crystal & symmetry & system & method & remark & substitutional energy [eV] \\
\hline
rhombohedral SbI3 & R-3 & Pb substituting for Sb, under -0.5% of biaxial strain in the (0001) plane, 1 in 8 & PET-OMat-S+D3(BJ) (machine-learned potential) & - & -0.52 \\
NaSn2 & C2/m & Pb substituting for Sn (site 2 of 5), 1 in 16 & MACE-MPA-0 (machine-learned potential) & - & 0.29 \\
Ga$_2$TeSe & R3m & Ga-site Cd (Cd$_{Ga}$) (next to 1 Ga and 3 Se), on 1 of 14 sublattice sites & LDA & doubtful: it includes the strain energy of another functional's geometry & 0.38 \\
antiperovskite Ca$_3$PbO & Pm$\bar{3}$m & O-site N (N$_{O}$), on 1 of 7 sublattice sites & SevenNet-l3i5+D3(BJ) (machine-learned potential) & - & 3.49 \\
PtPdSe$_4$ (platinum palladium selenide) & P2$_1$/c & Pd-site Cu (Cu$_{Pd}$), on 1 of 4 sublattice sites & PET-OMAD-S (machine-learned potential) & doubtful: it includes the strain energy of another functional's geometry & 0.73 \\
WMoSe$_2$S$_2$ & P3m1 & Se-site Br (Br$_{Se}$) (next to 3 W), on 1 of 8 sublattice sites & PBE+D3(BJ) & - & 1.32 \\
SiGe & I2$_1$2$_1$2$_1$ & Si-site Bi (Bi$_{Si}$) (site 2 of 2), on 1 of 16 sublattice sites & WC & doubtful: it includes the strain energy of another functional's geometry & 1.48 \\
HfMoN2 & P-6m2 & Nb substituting for Hf, 1 in 9 & PET-MAD-S 1.6 (machine-learned potential) & - & 0.45 \\
MgCePd intermetallic & P$\bar{6}$2m & Pd-site Cu (Cu$_{Pd}$) (9-fold site), on 1 of 9 sublattice sites & SevenNet-l3i5 (machine-learned potential) & - & 1.33 \\
cesium tetrabromopalladate (Cs$_2$PdBr$_4$) & P4/mmm & Br-site S (S$_{Br}$), on 1 of 16 sublattice sites & PBEsol & - & 2.06 \\
GeSiC$_2$ & R3m & Si-site Ga (Ga$_{Si}$), on 1 of 7 sublattice sites & PET-OMAD-S (machine-learned potential) & - & 0.79 \\
InGaAlP3 & P3m1 & Hg substituting for Al (site 1 of 2), 1 in 6 & LDA & - & 2.09 \\
Hf$_3$TiC$_4$ (hafnium titanium carbide) & Pm$\bar{3}$m & C-site B (B$_{C}$) (next to 4 Hf and 2 Ti), on 1 of 16 sublattice sites & r2SCAN & - & 1.34 \\
kotulskite (palladium monotelluride) & - & Pd-site Au (Au$_{Pd}$), on 1 of 16 sublattice sites & PBEsol & - & 0.86 \\
MoSiC$_2$ & P3m1 & Si-site Ga (Ga$_{Si}$) (site 2 of 2), on 1 of 8 sublattice sites & PET-OMat-S (machine-learned potential) & - & 1.52 \\
SnGeSeTe & R3m & Te-site Sb (Sb$_{Te}$), on 1 of 7 sublattice sites & RPBE & doubtful: it includes the strain energy of another functional's geometry & 0.85 \\
Rh3Al & P63/mmc & Ga substituting for Al, 1 in 6 & rSCAN & doubtful: it includes the strain energy of another functional's geometry & 0.71 \\
YCoGa$_5$ intermetallic & P4/mmm & Y-site Sr (Sr$_{Y}$), on 1 of 4 sublattice sites & PBEsol & doubtful: it includes the strain energy of another functional's geometry & 1.44 \\
CsCo$_2$As$_2$ (cesium cobalt arsenide) & I4/mmm & Co-site Cu (Cu$_{Co}$), on 1 of 10 sublattice sites & optB88-vdW & doubtful: it includes the strain energy of another functional's geometry & 1.04 \\
WMoS3Se & P3m1 & Re substituting for Mo, 1 in 4 & PBEsol & doubtful: it includes the strain energy of another functional's geometry & 1.88 \\
Sn2GeSi & P3m1 & P substituting for Si (next to 4 Sn), 1 in 8 & PBEsol & - & 0.17 \\
NbNiSi & F-43m & Ta substituting for Nb, 1 in 8 & r2SCAN & doubtful: it includes the strain energy of another functional's geometry & 0.13 \\
alpha′-Ag$_3$In & Pm$\bar{3}$m & Ag-site Pb (Pb$_{Ag}$), on 1 of 24 sublattice sites & PET-OMAD-S (machine-learned potential) & - & 0.70 \\
TiTa$_3$Al$_2$C$_2$ (titanium tantalum aluminum carbide) & P3m1 & C-site Ge (Ge$_{C}$) (next to 6 Ta), on 1 of 8 sublattice sites & MACE-MPA-0 (machine-learned potential) & - & 4.77 \\